DFT results

PBEsol predicts that cubic TiAlCo₄ in F4̄3m (remark: without LO-TO splitting) has a top optical phonon of 419 cm⁻¹.

r²SCAN predicts that tetragonal MgAg₂Cu in I4/mmm ((110) plane strained biaxially by +1.2%) (remark: without LO-TO splitting) has a top optical phonon of 256 cm⁻¹.

MACE-MPA-0 (machine-learned potential) gives Sr2Ni2Si5Ge in Amm2 (at 2 GPa) (remark: without LO-TO splitting) a top optical phonon of 344 cm⁻¹.

PBEsol gives monoclinic Mg₃PI₃ in Pm (remark: without LO-TO splitting) a top optical phonon of 414 cm⁻¹.